DFT results

Task: estimate the optB88-vdW result for SnPtS2SeTe (P1) (remark: doubtful: it includes the strain energy of another functional's geometry).
Answer: energy of mixing ΔE_mix (reference states: Pt2S2SeTe and Sn2S2SeTe, both in space group Pm) -11.73 meV/atom